First-principles data

r²SCAN+rVV10 predicts that the band of the antisymmetric Ru-C stretch of C bonded to O and Ru (one mode per cell) at the reacting site after the step O-Ru(C5H5)(CO)2* + H2O → O-Ru(OH)(CO)2* + CpH (earlier: RuCpEt(CO)2 binds at O-H and loses Et as C2H6) on α-cristobalite SiO2(101) with 4.9 single silanols per nm² (1.6 nm² cell) (remark: the product may have lower forms; less sure, as it couples to atoms that were held) has a share of the assigned vibration in the band of 60 %.